First-principles data

Be15 Cu8 Ta6 (Fm3̄m, No. 225) / r2SCAN / density 9.22 g/cm³
La5Ru2Pd (I4/mcm) / r2SCAN (remark: elastically unstable) / density 7.72 g/cm³
La2Pd4AuSn3 (P-4m2) / r2SCAN / density 9.32 g/cm³
Cu1 Mg3 Zn2 (Cmmm, No. 65) / r2SCAN / density 4.47 g/cm³